Calculated properties

| Compound | Case | Theory | d(H–N) for the 4th–6th nearest N atoms [Å] | Radial spring constant between hydrogen and the 4th to 6th closest nitrogen atoms [eV/Å²] |
|---|---|---|---|---|
| zinc-blende boron nitride | point defect H(i), in the q = -1 charge state | hybrid DFT (HSE06) | 1.86 | 6.1 |